First-principles data

Crystal  Symmetry  System  Theory  Shear modulus of elasticity [GPa]  E [GPa]  expt.
CrMnGeO6  No. 102  -  r2SCAN+U  126  325  -
beryllium tungstate  No. 141  -  PBE  141.6  359  -
intermetallic Sm2Rh11  No. 164  -  PBE  67  178  -
hafnium molybdenum phosphide (HfMoP)  No. 189  -  r2SCAN  128  321  -
BiF3  Pnma  -  r2SCAN  33  85  -
florenskyite (FeTiP)  -  no spin  r2SCAN  138  345  -
HfCs2Br4F2  No. 139  -  r2SCAN+rVV10  7  18  -
niobium platinum silicide (NbPtSi)  No. 62  -  PBE  82.3  219  -
BeB2Se4  No. 121  -  r2SCAN  61  147  -
lutetium hafnium arsenide (LuHfAs2)  No. 115  -  r2SCAN  12  34  -
Ti4Nb3Sn  P4/mmm  -  PBE  35  97  -
vanadium chromium aluminum carbide (V3Cr2Al2C3)  No. 166  no spin  r2SCAN  148  359  -
manganese platinum germanide (MnPtGe)  No. 62  -  r2SCAN  36  100  -
intermetallic Gd2Pd2Pb  No. 127  -  r2SCAN  27  73  -
ordered Cs0.5Na0.5F  No. 63  -  r2SCAN  8.4  23  -
gadolinium cobalt boride (GdCo2B2)  No. 139  -  PBE  101  244  -
orthorhombic iron(II) disulfide  -  no spin  r2SCAN  136  316  FeS2 (pyrite, Pa-3): shear modulus 125.7 GPa (298 K, Voigt-Reuss-Hill average), Young's modulus 299.9 GPa
barium strontium technetium oxide (BaSrTc2O6)  No. 123  -  r2SCAN  100  254  -
rubidium cadmium oxide (Rb6CdO4)  No. 186  -  r2SCAN+rVV10  16  42  -
cesium scandium fluoride (Cs2ScF5)  No. 123  -  r2SCAN  13  32  -
elpasolite Cs2NaLaCl6  Fm-3m  -  r2SCAN  11  27  -
intermetallic Y2Ni2In  No. 65  -  PBE  36.7  95  -
beryllium nickel oxide (Be2NiO4)  No. 166  -  r2SCAN+rVV10  69  170  -
tantalum chromium rhenium boride (TaCrReB6)  No. 156  no spin  r2SCAN  256  603  -
ytterbium copper phosphide (YbCuP)  No. 194  -  r2SCAN  60  147  -
WC-type vanadium mononitride  -  -  r2SCAN  278.9  664  VN (Fm-3m): shear modulus 159 GPa (isotropic average); VN (cubic, Fm-3m): Young's modulus 380 GPa (298 K)
intermetallic Sc2CrBe3  No. 166  -  r2SCAN  63  151  -
OsIr  Pmma  -  PBE  183  473  -
cesium mercury arsenide (CsHg4As3)  No. 123  -  r2SCAN  6  16  -
NaIO2F2  No. 63  -  PBE  13  34  -
intermetallic LaIr2Be2  No. 139  -  r2SCAN  54  138  -
iridium sulfide (Ir3S8)  No. 148  -  r2SCAN  89  216  -